DFT results

As4GaIn4Sb(010) slab (No. 8), film thickness 8.6 Å
functional: DFT (PBEsol)
ionization energy: 4.8 eV

Bi2InS4I (C2/m), (010) surface, 5.9 Å film
functional: HISS+SOC
ionization energy: 6.1 eV

MgSn2Sb2 (Cmc21), (110) surface, 9.1 Å film
functional: r2SCAN+SOC
ionization energy: 4.2 eV

aluminium selenide (Al2Se3) (No. 156), sheet, 1L
functional: DFT-LDA
remark: doubtful
ionization energy: 6.6 eV

perovskite cadmium metastannate(100) slab, film thickness 11.2 Å
functional: DFT-LDA
ionization energy: 6.6 eV

CdI6Pb2 (No. 162), sheet, 1L
functional: r2SCAN+rVV10
ionization energy: 6.6 eV

Cs2AuCuSe2 (C2/m), (010) surface, 8.1 Å film
functional: r2SCAN meta-GGA
ionization energy: 2.8 eV

Cu2ZnI4 (I-42m), (101) surface, 5.3 Å film
functional: sX-LDA
ionization energy: 6.8 eV

HgMg2S3(010) slab (No. 43), film thickness 18.2 Å
functional: HSE12
ionization energy: 7.1 eV

Sc2CrF8 (C2/m), (110) surface, 15.3 Å film
functional: N12
ionization energy: 5.5 eV

AgPt2Te3(0001) slab (No. 164), film thickness 15.5 Å
functional: HSE06 hybrid DFT
ionization energy: 4.9 eV

NaC (Immm), (010) surface, 16.2 Å film
functional: DFT-LDA
ionization energy: 5.3 eV